Simulation summary

| formula | case | theory | remark | Bader charge of Ti (ground state) [e] | Bader charge of Ti (with the core hole, counting its charge) [e] |
|---|---|---|---|---|---|
| clean (001) face of TiSi2 in the C54 structure | surface Ti atom (bonded to 8 Si, and to F of the adsorbate; level with the adsorbate-free surface's top heavy atom) beside intact adsorbed HF, coverage 0.64 × 10¹⁴ cm⁻² | r2SCAN on r2SCAN+rVV10 geometries | the thin slab distorts; the surface is metastable, as it has a lower form | 1.31 | 0.91 |
| clean (100) surface of TiN | surface Ti atom (bonded to 5 N, and to Cl of the adsorbate; 0.1 Å above the adsorbate-free surface's top heavy atom; one of 2 alike) beside reacted Cl2 (split into 2 × Cl (on Ti)), coverage 0.86 × 10¹⁴ cm⁻² | r2SCAN on r2SCAN+rVV10 geometries | other products may be lower | 1.95 | 1.57 |